Calculated properties

* adsorbed Ni monomer on ML 1T-HfSe$_{2}$: transition-state theory on HSE06//r2SCAN+rVV10 with r2SCAN+rVV10's prefactor (remark: the same calculation in r2SCAN+rVV10 missed its lab check on barriers) rate per path of hopping in the easiest direction (25 °C) 0.00041 s⁻¹, rate per path of hopping in the easiest direction (100 °C) 0.65 s⁻¹, rate per path of hopping in the easiest direction (250 °C) 2900 s⁻¹, rate per path of hopping in the easiest direction (400 °C) 310000 s⁻¹
* single W adatom on Cu(100) with 0.25 ML Pt substituted into the top layer: transition-state theory on RPBE (remark: not checked against measurements; the search for paths was incomplete; a lower route may have been missed; a lower site may have been missed; the adatom is metastable, as it's lower once it enters or rearranges the surface; a saddle lies slightly off the traced path; functionals disagree on its spin; the added element's arrangement is assumed; the prefactor is assumed, and may be tenfold off) rate per path of hopping in the easiest direction (25 °C) 1.5 s⁻¹, rate per path of hopping in the easiest direction (100 °C) 650 s⁻¹, rate per path of hopping in the easiest direction (250 °C) 710000 s⁻¹, rate per path of hopping in the easiest direction (400 °C) 3.6e+07 s⁻¹
* Au/Rh(110) (single adatom): transition-state theory on RPBE with PBEsol's prefactor (remark: the same calculation in r2SCAN+rVV10 missed its lab check on barriers) rate per path of hopping in the easiest direction (25 °C) 62000 s⁻¹, rate per path of hopping in the easiest direction (100 °C) 1.9e+06 s⁻¹, rate per path of hopping in the easiest direction (250 °C) 9.7e+07 s⁻¹, rate per path of hopping in the easiest direction (400 °C) 8.5e+08 s⁻¹
* Al/Re(0001) (single adatom): transition-state theory on RPBE with r2SCAN+rVV10's prefactor (remark: the same calculation in r2SCAN+rVV10 missed its lab check on barriers) rate per path of hopping in the easiest direction (25 °C) 9.9e+08 s⁻¹, rate per path of hopping in the easiest direction (100 °C) 5.3e+09 s⁻¹, rate per path of hopping in the easiest direction (250 °C) 3.6e+10 s⁻¹, rate per path of hopping in the easiest direction (400 °C) 1e+11 s⁻¹